Calculated properties

r2SCAN gives Sc3GaO4 (P-3) an average volume per atom of 12.8 Å^3/atom. r2SCAN predicts that Ge3WN4 (P1) has an E_form of -0.24 eV per atom. r2SCAN gives ZnSiO2 (P1) a calculated E_gap of 0.00 eV. r2SCAN predicts that LiAlO2 (I-42d) has an E_form of -2.94 eV per atom. Measurements on LiAlO2 (γ, P41212) find a formation enthalpy of -1188.7 kJ/mol (298.15 K, solution calorimetry).